Computed values

SnGeO$_3$ [P$\bar{3}$1m, trigonal] by r²SCAN -> electron effective mass 0.64 m_e
LuCuHgSe$_3$ [P6$_3$mc, hexagonal] by PBE -> calculated band gap 0.3 eV
BaSrCdSb$_2$ [Cmc2$_1$, orthorhombic] by the Wannier-Mott model (on r²SCAN's masses and permittivity) -> radius of the exciton by the Wannier-Mott model 44.6 Å, binding energy of the exciton by the Wannier-Mott model 0.016 eV
CsMoAsO6 [Ima2] by r²SCAN with independent particles and HSE06's gap, at 589 nm -> birefringence at 589 nm, if that lies below the direct gap 0.116, refractive index at 589 nm, if that lies below the direct gap 2.29
KGeClF$_2$ [P2$_1$/m, monoclinic] by r²SCAN+rVV10 -> magnetic moment 0.0 μB/atom
Hg2Ti2O(PO4)2 [I4/m] by r²SCAN+rVV10 with independent particles and HSE06's gap, where absorption reaches 1 per μm -> photon energy at which absorption reaches 1 per μm 2.18 eV
Cs$_2$PbBi$_2$Te$_5$ [R3m, rhombohedral] by r²SCAN+rVV10 -> static dielectric constant 36
AgAuS [Cmme, orthorhombic] by r²SCAN+rVV10 -> formation energy 0.0 eV/atom
Sc$_2$(CN$_2$)$_3$ (scandium carbodiimide) [P6$_3$/mcm, hexagonal] by DD-r²SCANH -> calculated band gap 4.8 eV
Na$_3$SbO$_3$ [I$\bar{4}$3m, cubic] by r²SCAN -> formation energy -1.7 eV/atom
MnCu$_2$P$_2$ [P$\bar{4}$m2, tetragonal] by PBE -> density 5.38 g/cm³, energy above competing phases 230 meV/atom, cohesive energy 3.65 eV/atom, states at Fermi level 0.64 per eV per atom
PtCdSi [Pnma] by r²SCAN, from the optical spectrum -> plasma energy of the free electrons 6.30 eV
W$_2$ReSi$_2$ [I4/mmm, tetragonal] by r²SCAN -> magnetic moment 0.0 μB/atom
rock-salt germanium(II) selenide by r²SCAN+rVV10 -> formation energy -0.2 eV/atom [experiment: GeSe (Pnma): formation enthalpy = -50.3 kJ/mol (298.15 K, fluorine combustion calorimetry)]
LiSb$_3$O$_7$ [Pc, monoclinic] by r²SCAN+rVV10, an upper bound -> barrier to reversing the polarisation 4.0 meV per atom
NaRe$_2$O$_6$ [Fm$\bar{3}$m, cubic] by linear response in r²SCAN -> electron-phonon coupling λ 0.20
Cs2SnTe5 [I4/mcm], temperature: 300 by Boltzmann equation in PET-MAD, on a structure that the potential relaxed and DFT didn't -> share of the lattice thermal conductivity that is tunnelling between modes at 300 K by the Boltzmann equation in a learned potential 25 %, share of the heat-carrying phonons' scattering that is by four-phonon collisions at 300 K by the Boltzmann equation in a learned potential 14 %, free path beyond which half of the heat is carried at 300 K by the Boltzmann equation in a learned potential 5.3 nm
YThTe$_4$Cl [I4mm, tetragonal] by r²SCAN+rVV10 -> volume 29 Å³/atom
Ti$_2$Ir$_2$ZnSn$_2$ [I$\bar{4}$2d, tetragonal] by r²SCAN -> formation energy -0.6 eV/atom
Sr$_2$UN$_3$Br [P2$_1$/c, monoclinic] by HSE06 -> calculated least direct gap 2.52 eV
PdHgPb [F$\bar{4}$3m, cubic] by r²SCAN -> density 12.02 g/cm³, energy above competing phases 31 meV/atom, cohesive energy 2.64 eV/atom, states at Fermi level 0.36 per eV per atom
CuMgS4 [P21/c] by r²SCAN -> density 3.35 g/cm³, energy above competing phases 60 meV/atom, cohesive energy 3.50 eV/atom, states at Fermi level 0.29 per eV per atom
SrS2 [P4/mbm] by r²SCAN -> magnetic moment 0.0 μB/atom
K$_3$BaMgSi [Pmmn, orthorhombic] by r²SCAN -> magnetic moment 0.0 μB/atom